compound  case  method  remark  isotropic ¹⁷⁷Hf hyperfine coupling a [MHz]  axial ¹⁷⁷Hf hyperfine coupling b (A∥ = a + 2b) [MHz]
monoclinic hafnia  Nb-Sc pair (Nb_Hf–Sc_Hf), charge -1, spin 1/2, about C1 symmetry, nucleus: Hf with 7 O at 2.05 to 2.26 Å, 3.29 Å from the atom with the most spin  DD-PBE0 on HSE06 geometries  hardly checked against measurements for such a metal; the isotropic part lacks core polarization  8.10  0.30